At the DFT (r2SCAN) level, PrBiO3 [P3m1] shows an enthalpy of formation of -2.41 eV per atom.
At the r2SCAN+rVV10 level, Ba2InN [Cmcm] shows an enthalpy of formation of -0.59 eV per atom.
At the r2SCAN+rVV10 level, BPSe2S2 [C2] shows an enthalpy of formation of -0.22 eV per atom.
According to DFT (r2SCAN), calcite-type indium borate [R-3c] has an enthalpy of formation of -2.29 eV per atom.
At the r2SCAN+rVV10 level, thallium oxychloride (TlOCl) [P42/nmc] shows an enthalpy of formation of -0.86 eV per atom.
According to DFT (r2SCAN), Ni2ZnSi2 [P-3m1] has an enthalpy of formation of -0.38 eV per atom.
At the DFT (r2SCAN) level, CaZn26OS26 [P1] shows an enthalpy of formation of -1.04 eV per atom.
At the DFT (PBEsol) level, Li2SiO3 [Cmc21] shows an enthalpy of formation of -2.59 eV per atom. As measured, it has a formation enthalpy of -390 kcal/mol (298 K).
At the DFT (r2SCAN) level, TaPt5Si [P4/mmm] shows an enthalpy of formation of -0.74 eV per atom.
At the r2SCAN+rVV10 level, YPI [C2/m] shows an enthalpy of formation of -1.39 eV per atom.
According to r2SCAN+D4, 3R-gallium selenide has an enthalpy of formation of -0.68 eV per atom. In experiments on GaSe (phase not stated), the formation enthalpy is -35 kcal/mol (298 K, combustion calorimetry).
According to DFT (r2SCAN), ThCuGeP [P4/nmm] has an enthalpy of formation of -0.83 eV per atom.
At the r2SCAN+rVV10 level, Ba2TeSe [R-3m] shows an enthalpy of formation of -2.24 eV per atom.
According to DFT (r2SCAN), rubidium hexafluorosilicate (Rb2SiF6) [Fm-3m] has an enthalpy of formation of -3.42 eV per atom. Experimentally, Rb2SiF6 (Fm-3m) has a formation enthalpy of -2838 kJ/mol (single crystal, 298 K).
At the r2SCAN+rVV10 level, LaZrTaO6 [P312] shows an enthalpy of formation of -3.58 eV per atom.
According to DFT (r2SCAN), LaInF6 [P21/m] has an enthalpy of formation of -3.62 eV per atom.